DFT results

[HSE06 ΔSCF on r²SCAN+rVV10 geometries] clean β-Si3N4(0001) surface, surface N atom (bonded to 2 Si, and to Si of the adsorbate; 0.1 Å below the adsorbate-free surface's top heavy atom) beside reacted SiCl4 (split into Cl3Si (on N and Si) and Cl (on Si)), surface concentration Γ = 0.67 nm⁻² (remark: its lab check passed, but had no case like this; the surface is metastable, as it has a lower form; other products may be lower): core-level N 1s binding energy (from the vacuum level of the adsorbate-free surface, calibrated to one measured line) = 403.97 eV, core-level N 1s binding-energy shift (relative to the substrate's own line) = 1.31 eV
[PBEsol ΔSCF on r²SCAN+rVV10 geometries] SiO2(101) (α-cristobalite, single SiOH: 4.9 nm⁻²), N atom (in C9H24HfN3O3; bonded to 2 C and Hf; one of 3 alike) of the adsorbed product of the step O-Hf(NEtMe)3* + O3 → O-Hf(NEtMe)2(NMeCHMe-OOOH)* (earlier: Hf(NEtMe)4 binds at O-H and loses NEtMe as HNEtMe), surface concentration Γ = 0.61 nm⁻² (remark: its lab check passed, but had no case like this; the product may have lower forms): core-level N 1s binding energy (from the vacuum level of the adsorbate-free surface, calibrated to one measured line) = 403.07 eV
[RPBE ΔSCF on r²SCAN+rVV10 geometries] Ru(0001) surface with a 1/4 ML p(2×2) oxygen adlayer in hcp hollow sites, N atom (bonded to 2 C and Ti; one of 2 alike) of intact adsorbed Ti(NMe2)4, surface concentration Γ = 0.99 nm⁻² (remark: its lab check passed, but had no case like this): core-level N 1s binding energy (from the Fermi level, calibrated to one measured line) = 398.10 eV